Relaxed structures from a DFT study of atomic Cl adsorbed on Ni-terminated δ-Ni2Si(100) (axes b < a < c) precovered with 9.6 O per nm²

They can include metastable forms and reference structures, such as a clean host or a free molecule. Learned potentials proposed many of the starting structures, and made any amorphous part.

A slab (Ni48O10Si24), relaxed in rev-vdW-DF2 with the first 32 atoms held:
82
Lattice="10.2355 0 0 -0.551 10.2207 0 0 0 22.5" pbc="T T F"
Ni 0.311 1.679 6
Ni 7.85 4.234 6
Ni 5.154 6.789 6
Ni 2.457 9.344 6
Ni 4.737 0.949 6.646
Ni 2.041 3.504 6.646
Ni 9.58 6.059 6.646
Ni 6.883 8.614 6.646
Si 9.008 0.055 6.872
Si 6.311 2.61 6.872
Si 3.615 5.165 6.872
Si 0.918 7.72 6.872
Si 2.542 1.332 7.232
Si -0.155 3.887 7.232
Si 7.384 6.443 7.232
Si 4.687 8.998 7.232
Ni 8.507 2.226 7.459
Ni 5.81 4.782 7.459
Ni 3.114 7.337 7.459
Ni 0.417 9.892 7.459
Ni 6.777 0.401 8.104
Ni 4.081 2.956 8.104
Ni 1.384 5.511 8.104
Ni 8.923 8.067 8.104
Ni 0.762 2.154 8.508
Ni 8.3 4.709 8.508
Ni 5.604 7.264 8.508
Ni 2.907 9.819 8.508
Ni 9.268 0.329 9.154
Ni 6.571 2.884 9.154
Ni 3.874 5.439 9.154
Ni 1.178 7.994 9.154
Si 7.116 8.861 9.318
Si 2.287 3.752 9.365
Si 4.995 1.189 9.534
Si 9.83 6.327 9.498
Si 3.409 7.6 9.729
Si 0.668 10.195 9.713
Si 8.782 2.5 9.765
Si 6.049 5.059 9.763
Ni 0.103 4.155 9.938
Ni 2.793 1.593 10.039
Ni 7.633 6.687 10.017
Ni 4.966 9.261 10.104
Ni 4.525 3.352 10.527
Ni 9.321 8.546 10.48
Ni 7.299 0.831 10.601
Ni 1.855 5.966 10.559
Ni 2.541 9.397 10.835
Ni 7.86 4.284 10.921
Ni 0.418 1.778 10.97
Ni 5.247 6.873 11.027
Ni 1.956 3.74 11.638
Ni 7.045 8.721 11.575
Si 0.898 7.761 11.701
Ni 4.552 0.854 11.85
Ni 9.595 5.87 11.761
Si 6.267 2.521 11.866
Ni 8.501 2.338 12.139
Ni 0.552 9.965 12.069
Ni 5.773 4.81 12.197
Si 3.574 5.288 12.23
Ni 3.131 7.568 12.201
Si 9.184 0.057 12.256
Si 5.056 8.516 12.809
Si 1.764 1.806 12.918
Ni 4.038 3.211 12.901
Si 6.834 6.636 12.886
Ni 9.216 8.143 12.855
O 9.083 3.924 13.005
Ni 6.86 0.568 13.109
Ni 1.402 6.025 13.069
O 3.311 1.537 13.393
O 5.935 3.243 13.356
O 8.392 6.569 13.368
O 4.68 9.997 13.41
O 8.607 0.939 13.559
O 3.263 6.253 13.583
Si 0.292 3.931 13.723
O 5.954 7.633 13.92
O 0.872 2.46 14.176
O 0.731 5.18 14.604

A slab (Ni48O10Si24), relaxed in rev-vdW-DF2 with the first 32 atoms held:
82
Lattice="10.2355 0 0 -0.551 10.2207 0 0 0 22.5" pbc="T T F"
Ni 0.311 1.679 6
Ni 7.85 4.234 6
Ni 5.154 6.789 6
Ni 2.457 9.344 6
Ni 4.737 0.949 6.646
Ni 2.041 3.504 6.646
Ni 9.58 6.059 6.646
Ni 6.883 8.614 6.646
Si 9.008 0.055 6.872
Si 6.311 2.61 6.872
Si 3.615 5.165 6.872
Si 0.918 7.72 6.872
Si 2.542 1.332 7.232
Si -0.155 3.887 7.232
Si 7.384 6.443 7.232
Si 4.687 8.998 7.232
Ni 8.507 2.226 7.459
Ni 5.81 4.782 7.459
Ni 3.114 7.337 7.459
Ni 0.417 9.892 7.459
Ni 6.777 0.401 8.104
Ni 4.081 2.956 8.104
Ni 1.384 5.511 8.104
Ni 8.923 8.067 8.104
Ni 0.762 2.154 8.508
Ni 8.3 4.709 8.508
Ni 5.604 7.264 8.508
Ni 2.907 9.819 8.508
Ni 9.268 0.329 9.154
Ni 6.571 2.884 9.154
Ni 3.874 5.439 9.154
Ni 1.178 7.994 9.154
Si 2.269 3.759 9.317
Si 7.112 8.869 9.317
Si 4.985 1.195 9.374
Si 9.827 6.305 9.374
Si 8.775 2.501 9.727
Si 3.381 7.612 9.727
Si 6.071 5.082 9.763
Si 0.678 10.193 9.763
Ni 2.803 1.609 9.973
Ni 7.645 6.719 9.973
Ni 0.089 4.137 10.062
Ni 4.931 9.248 10.062
Ni 7.221 0.811 10.546
Ni 4.552 3.417 10.543
Ni 1.827 5.921 10.545
Ni 9.394 8.527 10.543
Ni 7.882 4.297 10.908
Ni 2.489 9.407 10.908
Ni 0.428 1.762 11.017
Ni 5.27 6.873 11.017
Ni 4.669 1.058 11.604
Ni 2.072 3.576 11.578
Ni 9.511 6.168 11.605
Ni 6.914 8.687 11.578
Si 6.293 2.678 11.938
Si 0.899 7.789 11.939
Si 3.676 5.169 12.05
Si 9.069 0.059 12.05
Ni 8.489 2.306 12.058
Ni 3.095 7.416 12.058
Ni 5.885 4.947 12.317
Ni 0.492 10.058 12.318
Si -0.036 3.563 12.702
Si 4.804 8.674 12.702
Ni 6.786 0.605 13.024
Ni 4.089 3.129 12.954
Ni 1.393 5.716 13.024
Ni 8.931 8.239 12.954
Si 1.789 1.761 13.239
O 9.885 5.106 13.187
Si 6.629 6.872 13.239
O 4.491 10.217 13.187
O 8.548 0.901 13.431
O 3.155 6.011 13.431
O 5.997 3.359 13.455
O 0.603 8.47 13.455
O 3.199 1.896 14.003
O 0.649 2.744 13.986
O 8.039 7.006 14.001
O 5.49 7.855 13.985

A slab (Ni48O10Si24), relaxed in rev-vdW-DF2 with the first 32 atoms held:
82
Lattice="10.2355 0 0 -0.551 10.2207 0 0 0 22.5" pbc="T T F"
Ni 0.311 1.679 6
Ni 7.85 4.234 6
Ni 5.154 6.789 6
Ni 2.457 9.344 6
Ni 4.737 0.949 6.646
Ni 2.041 3.504 6.646
Ni 9.58 6.059 6.646
Ni 6.883 8.614 6.646
Si 9.008 0.055 6.872
Si 6.311 2.61 6.872
Si 3.615 5.165 6.872
Si 0.918 7.72 6.872
Si 2.542 1.332 7.232
Si -0.155 3.887 7.232
Si 7.384 6.443 7.232
Si 4.687 8.998 7.232
Ni 8.507 2.226 7.459
Ni 5.81 4.782 7.459
Ni 3.114 7.337 7.459
Ni 0.417 9.892 7.459
Ni 6.777 0.401 8.104
Ni 4.081 2.956 8.104
Ni 1.384 5.511 8.104
Ni 8.923 8.067 8.104
Ni 0.762 2.154 8.508
Ni 8.3 4.709 8.508
Ni 5.604 7.264 8.508
Ni 2.907 9.819 8.508
Ni 9.268 0.329 9.154
Ni 6.571 2.884 9.154
Ni 3.874 5.439 9.154
Ni 1.178 7.994 9.154
Si 7.116 8.858 9.305
Si 4.983 1.19 9.411
Si 2.286 3.758 9.354
Si 9.826 6.313 9.391
Si 8.781 2.517 9.776
Si 6.067 5.037 9.752
Si 3.387 7.609 9.758
Si 0.664 10.175 9.753
Ni 2.797 1.597 9.992
Ni 0.105 4.157 9.983
Ni 7.637 6.695 10.023
Ni 4.929 9.236 10.027
Ni 7.203 0.858 10.52
Ni 4.555 3.332 10.524
Ni 9.389 8.489 10.52
Ni 1.859 5.992 10.59
Ni 2.462 9.37 10.916
Ni 0.458 1.775 10.965
Ni 7.879 4.312 10.955
Ni 5.224 6.788 10.991
Ni 2 3.663 11.603
Ni 9.673 6.003 11.643
Ni 6.859 8.59 11.557
Ni 4.703 0.858 11.657
Si 8.951 0.071 11.857
Si 0.966 7.77 11.926
Si 6.345 2.462 12
Si 3.606 5.237 12.137
Ni 8.55 2.234 12.154
Ni 5.824 4.752 12.199
Ni 0.366 10.04 12.23
Ni 3.273 7.562 12.285
Si 7.067 6.551 12.729
Ni 6.885 0.375 12.911
Si 1.995 1.706 12.86
Ni 4.091 3.159 12.872
Ni 8.934 8.354 12.897
Ni 1.455 5.787 13.015
O 3.565 1.332 13.21
O 8.624 6.457 13.246
Si 5.194 8.276 13.241
O 5.939 3.262 13.419
O 0.572 8.518 13.392
O 9.093 3.361 13.499
O 3.305 6.133 13.552
Si 0.353 3.65 13.936
O 6.094 7.089 13.998
O 5.261 9.67 14.048
O 1.256 2.309 14.237
O 0.836 5.003 14.6

A slab (Ni48O10Si24), relaxed in rev-vdW-DF2 with the first 32 atoms held:
82
Lattice="10.2355 0 0 -0.551 10.2207 0 0 0 22.5" pbc="T T F"
Ni 0.311 1.679 6
Ni 7.85 4.234 6
Ni 5.154 6.789 6
Ni 2.457 9.344 6
Ni 4.737 0.949 6.646
Ni 2.041 3.504 6.646
Ni 9.58 6.059 6.646
Ni 6.883 8.614 6.646
Si 9.008 0.055 6.872
Si 6.311 2.61 6.872
Si 3.615 5.165 6.872
Si 0.918 7.72 6.872
Si 2.542 1.332 7.232
Si -0.155 3.887 7.232
Si 7.384 6.443 7.232
Si 4.687 8.998 7.232
Ni 8.507 2.226 7.459
Ni 5.81 4.782 7.459
Ni 3.114 7.337 7.459
Ni 0.417 9.892 7.459
Ni 6.777 0.401 8.104
Ni 4.081 2.956 8.104
Ni 1.384 5.511 8.104
Ni 8.923 8.067 8.104
Ni 0.762 2.154 8.508
Ni 8.3 4.709 8.508
Ni 5.604 7.264 8.508
Ni 2.907 9.819 8.508
Ni 9.268 0.329 9.154
Ni 6.571 2.884 9.154
Ni 3.874 5.439 9.154
Ni 1.178 7.994 9.154
Si 2.3 3.756 9.328
Si 7.114 8.863 9.338
Si 4.975 1.226 9.423
Si 9.812 6.337 9.368
Si 8.786 2.437 9.727
Si 6.071 5.069 9.747
Si 3.372 7.657 9.758
Si 0.691 10.169 9.76
Ni 0.105 4.166 9.916
Ni 4.947 9.287 9.938
Ni 7.611 6.685 10
Ni 2.797 1.628 10.127
Ni 1.874 5.962 10.519
Ni 9.257 8.547 10.499
Ni 7.232 0.815 10.579
Ni 4.557 3.458 10.625
Ni 7.914 4.126 10.908
Ni 0.404 1.741 11.001
Ni 5.193 6.912 10.967
Ni 2.576 9.515 11.005
Ni 2.02 3.702 11.587
Ni 9.41 5.978 11.587
Ni 6.77 8.698 11.608
Ni 4.779 1.082 11.709
Si 0.731 7.622 11.712
Si 6.404 2.682 12.005
Si 3.721 5.303 11.992
Ni 2.91 7.494 12.127
Ni 0.336 9.742 12.146
Si 9.992 3.776 12.184
Ni 5.947 5.037 12.167
Si 8.401 10.087 12.239
Ni 8.573 2.149 12.275
Si 2.595 1.52 12.509
Ni 8.886 7.963 12.867
O 3.413 9.135 12.937
Ni 6.798 0.651 13.021
Ni 1.293 5.793 13.039
Ni 4.368 3.313 13.206
Si 6.386 6.989 13.18
O 1.8 0.451 13.412
O 2.584 2.942 13.373
O 6.174 3.585 13.432
O 9.943 4.918 13.371
O 3.101 5.991 13.406
O 8.688 0.794 13.609
Si 4.815 9.19 13.725
O 7.848 6.907 13.881
O 5.324 7.722 14.233
O 5.79 0.239 14.585

A slab (ClNi48O10Si24), relaxed in rev-vdW-DF2 with the first 32 atoms held:
83
Lattice="10.2355 0 0 -0.551 10.2207 0 0 0 22.5" pbc="T T F"
Ni 0.311 1.679 6
Ni 7.85 4.234 6
Ni 5.154 6.789 6
Ni 2.457 9.344 6
Ni 4.737 0.949 6.646
Ni 2.041 3.504 6.646
Ni 9.58 6.059 6.646
Ni 6.883 8.614 6.646
Si 9.008 0.055 6.872
Si 6.311 2.61 6.872
Si 3.615 5.165 6.872
Si 0.918 7.72 6.872
Si 2.542 1.332 7.232
Si -0.155 3.887 7.232
Si 7.384 6.443 7.232
Si 4.687 8.998 7.232
Ni 8.507 2.226 7.459
Ni 5.81 4.782 7.459
Ni 3.114 7.337 7.459
Ni 0.417 9.892 7.459
Ni 6.777 0.401 8.104
Ni 4.081 2.956 8.104
Ni 1.384 5.511 8.104
Ni 8.923 8.067 8.104
Ni 0.762 2.154 8.508
Ni 8.3 4.709 8.508
Ni 5.604 7.264 8.508
Ni 2.907 9.819 8.508
Ni 9.268 0.329 9.154
Ni 6.571 2.884 9.154
Ni 3.874 5.439 9.154
Ni 1.178 7.994 9.154
Si 2.282 3.764 9.302
Si 7.146 8.874 9.308
Si 4.986 1.226 9.42
Si 9.814 6.373 9.546
Si 3.379 7.611 9.737
Si 0.665 10.157 9.745
Si 8.773 2.419 9.772
Si 6.079 5.07 9.806
Ni 0.076 4.164 9.924
Ni 7.614 6.725 9.936
Ni 4.968 9.281 9.927
Ni 2.803 1.613 9.95
Ni 7.157 0.891 10.52
Ni 4.575 3.431 10.618
Ni 1.77 5.978 10.553
Ni 9.339 8.481 10.716
Ni 0.46 1.848 10.934
Ni 2.634 9.475 10.864
Ni 7.912 4.101 10.954
Ni 5.287 6.982 10.971
Ni 2.102 3.549 11.525
Ni 6.985 8.892 11.556
Ni 4.667 1.098 11.667
Ni 9.162 6.008 11.832
Si 3.663 5.181 11.928
Ni 0.559 10.048 11.971
Si 6.333 2.69 12.063
Ni 3.198 7.343 12.083
Si 0.71 7.488 12.075
Ni 8.513 2.03 12.216
Si -0.105 4.018 12.242
Ni 5.923 5.027 12.265
O 1.842 8.662 12.569
Si 4.971 8.511 12.778
Ni 6.662 0.567 12.956
Ni 1.527 5.536 12.951
O 4.406 10.05 13.116
Ni 3.97 3.181 13.178
O 7.508 5.929 13.18
Si 8.915 9.717 13.203
Si 1.014 1.809 13.253
Si 7.274 7.526 13.296
O 5.82 3.421 13.488
O 8.336 0.616 13.617
O 9.981 2.927 13.559
O 2.434 2.359 13.772
O 0.568 0.328 13.962
Ni -0.21 6.961 14.056
O 5.86 7.924 14.092
O 8.611 8.284 14.117
Cl 1.155 5.67 15.093

A slab (ClNi48O10Si24), relaxed in rev-vdW-DF2 with the first 32 atoms held:
83
Lattice="10.2355 0 0 -0.551 10.2207 0 0 0 22.5" pbc="T T F"
Ni 0.311 1.679 6
Ni 7.85 4.234 6
Ni 5.154 6.789 6
Ni 2.457 9.344 6
Ni 4.737 0.949 6.646
Ni 2.041 3.504 6.646
Ni 9.58 6.059 6.646
Ni 6.883 8.614 6.646
Si 9.008 0.055 6.872
Si 6.311 2.61 6.872
Si 3.615 5.165 6.872
Si 0.918 7.72 6.872
Si 2.542 1.332 7.232
Si -0.155 3.887 7.232
Si 7.384 6.443 7.232
Si 4.687 8.998 7.232
Ni 8.507 2.226 7.459
Ni 5.81 4.782 7.459
Ni 3.114 7.337 7.459
Ni 0.417 9.892 7.459
Ni 6.777 0.401 8.104
Ni 4.081 2.956 8.104
Ni 1.384 5.511 8.104
Ni 8.923 8.067 8.104
Ni 0.762 2.154 8.508
Ni 8.3 4.709 8.508
Ni 5.604 7.264 8.508
Ni 2.907 9.819 8.508
Ni 9.268 0.329 9.154
Ni 6.571 2.884 9.154
Ni 3.874 5.439 9.154
Ni 1.178 7.994 9.154
Si 7.126 8.87 9.315
Si 4.992 1.225 9.386
Si 2.299 3.751 9.351
Si 9.799 6.359 9.567
Si 0.656 10.19 9.742
Si 8.799 2.414 9.783
Si 6.064 5.062 9.81
Si 3.368 7.626 9.754
Ni 0.104 4.154 9.918
Ni 4.929 9.285 9.93
Ni 2.823 1.608 9.958
Ni 7.574 6.697 9.966
Ni 7.178 0.856 10.51
Ni 1.878 5.909 10.536
Ni 4.578 3.433 10.633
Ni 9.199 8.503 10.577
Ni 8.008 4.16 10.938
Ni 2.506 9.436 10.921
Ni 0.513 1.809 10.954
Ni 5.195 6.967 10.987
Ni 4.684 1.05 11.626
Ni 2.091 3.635 11.605
Si 0.903 7.749 11.598
Ni 6.837 8.823 11.57
Ni 9.17 6.195 11.854
Si 6.396 2.69 11.95
Si 3.772 5.186 12.041
Ni 0.251 9.908 12.033
Ni 8.558 2.015 12.168
Si -0.148 4.161 12.228
Ni 6.076 5.067 12.244
Ni 3.075 7.427 12.19
Si 4.885 8.559 12.835
Ni 6.686 0.567 12.945
Ni 1.271 5.789 12.936
Ni 4.106 3.07 13.131
O 7.525 6.08 13.247
O 4.403 10.127 13.166
Si 0.952 1.816 13.295
O 5.922 3.352 13.42
O 3.169 5.91 13.428
O 2.37 2.581 13.499
O 9.948 3.017 13.472
Si 7.22 7.659 13.47
Ni -0.083 7.834 13.527
O 8.321 0.728 13.666
Si 9.051 9.936 13.749
O 5.729 7.95 14.163
O 8.392 8.506 14.407
O 0.523 0.698 14.494
Cl 0.438 6.227 14.937

A slab (Ni48O10Si24), relaxed in rev-vdW-DF2 with the first 32 atoms held:
82
Lattice="10.2355 0 0 -0.551 10.2207 0 0 0 22.5" pbc="T T F"
Ni 0.311 1.679 6
Ni 7.85 4.234 6
Ni 5.154 6.789 6
Ni 2.457 9.344 6
Ni 4.737 0.949 6.646
Ni 2.041 3.504 6.646
Ni 9.58 6.059 6.646
Ni 6.883 8.614 6.646
Si 9.008 0.055 6.872
Si 6.311 2.61 6.872
Si 3.615 5.165 6.872
Si 0.918 7.72 6.872
Si 2.542 1.332 7.232
Si -0.155 3.887 7.232
Si 7.384 6.443 7.232
Si 4.687 8.998 7.232
Ni 8.507 2.226 7.459
Ni 5.81 4.782 7.459
Ni 3.114 7.337 7.459
Ni 0.417 9.892 7.459
Ni 6.777 0.401 8.104
Ni 4.081 2.956 8.104
Ni 1.384 5.511 8.104
Ni 8.923 8.067 8.104
Ni 0.762 2.154 8.508
Ni 8.3 4.709 8.508
Ni 5.604 7.264 8.508
Ni 2.907 9.819 8.508
Ni 9.268 0.329 9.154
Ni 6.571 2.884 9.154
Ni 3.874 5.439 9.154
Ni 1.178 7.994 9.154
Si 2.281 3.76 9.293
Si 4.992 1.217 9.417
Si 7.142 8.905 9.352
Si 9.817 6.337 9.556
Si 8.78 2.445 9.797
Si 6.069 5.056 9.819
Ni 7.595 6.722 9.809
Si 3.357 7.621 9.769
Si 0.639 10.117 9.78
Ni 2.8 1.589 9.937
Ni 4.949 9.274 9.94
Ni 0.104 4.139 9.985
Ni 7.187 0.846 10.524
Ni 1.752 6.025 10.529
Ni 4.552 3.364 10.579
Ni 9.384 8.405 10.646
Ni 0.493 1.736 10.94
Ni 2.578 9.49 10.877
Ni 8.01 4.274 10.98
Ni 5.251 6.983 10.992
Ni 2.094 3.57 11.493
Ni 7.05 8.722 11.569
Ni 4.697 1.011 11.667
Si 3.674 5.303 11.796
Si 6.34 2.699 11.973
Ni 8.249 6.594 12.043
Ni 0.491 9.941 12.089
Ni 8.509 2.127 12.158
Ni 5.918 5.011 12.2
Si 0.402 7.234 12.238
Ni 3.125 7.46 12.175
Si 9.993 4.368 12.282
O 1.493 8.43 12.747
Si 5.125 8.407 12.836
Ni 6.731 0.543 12.904
Ni 1.63 5.503 12.937
Ni 4.046 3.378 13.07
O 4.525 9.961 13.119
Si 1.031 1.936 13.216
O 9.942 3.031 13.362
O 5.891 3.478 13.413
O 8.375 0.804 13.58
O 2.397 2.719 13.598
Si 9.116 10.035 13.67
Ni 9.626 5.919 13.831
Si 7.636 7.488 14.062
O 6.024 7.908 14.173
O 0.645 0.751 14.352
O 8.627 8.751 14.537
O 8.134 6.193 14.888
